DFT results

DFT-r2SCAN predicts that orthorhombic Al1 Er1 Mn1(121) surface (Imma) has a work function of 3.58 eV.

DFT-r2SCAN gives the (40-1) surface of Zr4Ga2S (C2/m) a work function of 3.39 eV.

r²SCAN+rVV10 predicts that orthorhombic Cu1 Ge4 Hf2(101) surface (Cmcm) has a work function of 4.35 eV.

DFT-r2SCAN gives tetragonal Al1 Be1 Ta4(101) surface (P4/mcc) a work function of 4.14 eV.

r²SCAN+rVV10 gives tetragonal Bi3 In4 Pb1(310) surface (I4/mcm) a work function of 4.20 eV.

DFT-r2SCAN gives rhombohedral Cr5 O14 Sr5(11-20) surface (R-3m) a work function of 4.32 eV.

DFT-r2SCAN predicts that monoclinic La3 Mg7 Sn4(100) surface (C2/m) has a work function of 3.04 eV.

r²SCAN+rVV10 gives the (201) surface of TlSn3Te4 (Cmmm) a work function of 4.61 eV.

DFT-r2SCAN gives pyrochlore gadolinium ruthenate(110) surface a work function of 4.20 eV.

DFT-PBEsol predicts that ε-iron monosilicide(100) surface (P213) (NSP calculation) has a work function of 4.64 eV.

DFT-r2SCAN gives the (211) surface of NbSiO4 (Pmmn) a work function of 4.35 eV.

DFT-r2SCAN predicts that orthorhombic Ga1 N1 Nb3(132) surface (Cmcm) has a work function of 3.93 eV.

DFT-r2SCAN gives the (100) surface of MnPd2Ag (I4/mmm) a work function of 4.53 eV.

DFT-r2SCAN gives hexagonal Mn3 Pt1(10-10) surface (P63/mmc) a work function of 4.26 eV.

DFT-r2SCAN gives tetragonal Bi1 Nb1 Ti2(102) surface (P42/mmc) a work function of 3.84 eV.

DFT-r2SCAN predicts that monoclinic Sn1 Te5(111) surface (P2/m) has a work function of 4.80 eV.